DFT results

Within DFT-r2SCAN, rhombohedral GeTe is found to have an a of 4.186 Å and a length of lattice vector c of 11.07 Å. Experiment gives GeTe (R3m) a = 4.19, c = 10.6 Å (rhombohedrally distorted NaCl type).